DFT results

tetragonal Mg4IrCu (I422) (at 2.5 GPa) was studied in r2SCAN meta-GGA, where its ΔV/V equals -3.148 %.
Within r2SCAN meta-GGA, chalcopyrite ZnSiN2 (at 5 GPa) is found to have a ΔV/V of -2.149 %.
Within r2SCAN meta-GGA, MgHg3ZnTe5 (R3m) (at 1.5 GPa) is found to have a ΔV/V of -3.316 %.
TiP-type ZrAs (P6_3/mmc) (at 2.5 GPa) was studied in r2SCAN meta-GGA, where its ΔV/V equals -1.899 %.
rhombohedral AcGaF6 (R-3m) (at 4 GPa) was studied in HSE06 hybrid DFT, where its ΔV/V equals -3.458 %.
Within r2SCAN meta-GGA, wurtzite BAs (P63mc) (at 8 GPa) is found to have a ΔV/V of -4.941 %.
Within r2SCAN meta-GGA, rocksaline MgMoN2 (at 12 GPa) is found to have a ΔV/V of -4.044 %.
trigonal Mg2ZnO3 (P3m1) (at 6 GPa) was studied in r2SCAN meta-GGA, where its ΔV/V equals -4.123 %.
rhombohedral IrPt3Rh4 (R-3m) (at 4.5 GPa) was studied in r2SCAN meta-GGA, where its ΔV/V equals -1.485 %.
tetragonal RbK2ReO4 (I-4) (at 15 GPa) was studied in r2SCAN meta-GGA, where its ΔV/V equals -22.73 %.
rhombohedral Al4BAs3Sb2 (R3m) (at 0.5 GPa) was studied in r2SCAN meta-GGA, where its ΔV/V equals -0.722 %.
tetragonal NOClF4 (I4cm) (at 1.5 GPa) was studied in r2SCAN+D3(BJ), where its ΔV/V equals -5.637 %.
tetragonal BaCu2O2 (I4_1/amd) (at 9 GPa) was studied in r2SCAN meta-GGA, where its ΔV/V equals -9.472 %.
Within r2SCAN meta-GGA, BaO (P63/mmc) (at 6 GPa) is found to have a ΔV/V of -7.902 %.
rhombohedral As4Se3 (R-3m) (at 3 GPa) was studied in r2SCAN+D3(BJ), where its ΔV/V equals -6.862 %.
Within r2SCAN meta-GGA, SiSn (P-6m2) (at 1 GPa) is found to have a ΔV/V of -1.512 %.
Within r2SCAN+D3(BJ), trigonal NbWSSe3 (P3m1) (at 2 GPa) is found to have a ΔV/V of -3.794 %.
Within r2SCAN meta-GGA, trigonal InAl2NP2 (P3m1) (at 8 GPa) is found to have a ΔV/V of -6.636 %.
Within r2SCAN meta-GGA, tetragonal V8Pd (I4/mmm) (at 4.5 GPa) is found to have a ΔV/V of -2.141 %.
Within HSE06 hybrid DFT, rhombohedral Pb4MgS5 (R-3m) (at 0.5 GPa) is found to have a ΔV/V of -0.799 %.
InBNP (P3m1) (at 5 GPa) was studied in HSE06 hybrid DFT, where its ΔV/V equals -3.222 %.
Te2Se (R3m) (at 0.5 GPa) was studied in r2SCAN+D3(BJ), where its ΔV/V equals -1.792 %.
trigonal HfPtSSe3 (P3m1) (at 6 GPa) was studied in r2SCAN+D3(BJ), where its ΔV/V equals -11.25 %.
monoclinic ordered CdBr1.5Cl1.5 (C2) (at 1.5 GPa) was studied in DFT (PBEsol), where its ΔV/V equals -22.97 %.
rhombohedral CdZn2In2O6 (R3m) (at 2.5 GPa) was studied in HSE06 hybrid DFT, where its ΔV/V equals -1.674 %.
Within r2SCAN meta-GGA, tetragonal Ba3Lu2O7 (I4/mmm) (at 6 GPa) is found to have a ΔV/V of -5.025 %.
rhombohedral Ir4Cu3 (R3) (at 20 GPa) was studied in r2SCAN meta-GGA, where its ΔV/V equals -6.130 %.
Within r2SCAN meta-GGA, WZ AlAs (at 2 GPa) is found to have a ΔV/V of -2.455 %.
trigonal Sn4TiS4Se6 (P3m1) (at 4 GPa) was studied in r2SCAN+D3(BJ), where its ΔV/V equals -9.091 %.
tetragonal PdSe (P4_2/mmc) (at 6 GPa) was studied in DFT (PBEsol), where its ΔV/V equals -6.380 %.
rhombohedral LaHBrI (R3m) (at 1 GPa) was studied in HSE06+D3, where its ΔV/V equals -5.187 %.
Within r2SCAN+D3(BJ), PtSe2 (R-3m) (at 0.5 GPa) is found to have a ΔV/V of -1.363 %.